DFT results

At the DFT (PBEsol) level, tetragonal Ru<sub>2</sub>CoCuAl<sub>4</sub> (110) in P4mm (slab thickness = 4.2 Å) shows a mean distance to the nearest neighbour of 2.486 Å, a distance between the film's outermost nuclei of 2.274 Å and a shortest distance between two atoms of 2.391 Å.